CsHf20HTe8 [Pm, no. 6], spin polarisation off
functional: r²SCAN+rVV10
density ρ: 9.47 g/cm^3
cohesive energy of the solid: 5.73 eV atom⁻¹
total DOS at the Fermi energy: 0.501 per eV per atom

K2Sr14Ge3Te9 (121) surface [P2, no. 3]
functional: r²SCAN+rVV10
remark: may be polar
surface energy γ: 0.6 J/m²

Ni2SnO4 [Fd-3m, no. 227]
functional: r²SCAN+U
density ρ: 6.38 g/cm^3
decomposition energy (negative if stable): 65 meV per atom

MgV3O7 [Pnma, no. 62]
functional: r²SCAN+U
E_form: -2.6 eV atom⁻¹

ordered W0.5Mo0.5O3 [P21/c, no. 14], Cu interstitial
functional: r²SCAN+U
ΔV_rel(Cu_i): -8.2 Å^3
net spin moment change of the simulation cell after inserting one copper atom: 0.00 Bohr magnetons

Ag4HgCdGe2S8 [P-4]
functional: a fit to the RPA's screening (on r²SCAN's bands)
inverse range of the dielectric screening: 1.24 Å⁻¹

Cd2TeI2 [I-4m2, no. 119]
functional: r²SCAN+rVV10
shear elastic modulus: 8 GPa
elastic modulus: 20 GPa

CsInHfBr6 [F-43m, no. 216]
functional: HSE
calculated band gap: 4.2 eV

Li9NiCo5Si5O20 (010) surface [Pc, no. 7], on: cation, u: Ni 0
functional: r²SCAN+U with 0 eV on Ni
energy change upon CO adsorption on a metal or metalloid ion: -1.72 eV
energy change upon H2O adsorption on a metal or metalloid ion: -0.80 eV
adsorption energy difference (CO minus H2O) at a metal or metalloid cation site: -0.92 eV

Zn3Ta6N4 [R-3m]
functional: r²SCAN
net magnetic moment μ: 0.0 μB per atom

MgBe2Te2Se [P3m1]
functional: r²SCAN+rVV10
B0: 57 GPa

spinel Sn3N4 [Fd-3m]
functional: r²SCAN
volume per atom: 13 Å³/atom

IrPt3Sb4 [P-3m1]
functional: r²SCAN
density ρ: 12.78 g/cm^3
cohesive energy of the solid: 4.68 eV atom⁻¹
total DOS at the Fermi energy: 0.39 per eV per atom

MoZn4In7Sn4P15Cl (10-1) surface [P1, no. 1]
functional: r²SCAN
surface energy γ: 0.7 J/m²

Si2H2S3 [P-421c, no. 114]
functional: HSE06+D3
volume per atom: 17 Å³/atom

Ag3Ga4O8 [R-3m, no. 166]
functional: r²SCAN
volume per atom: 12 Å³/atom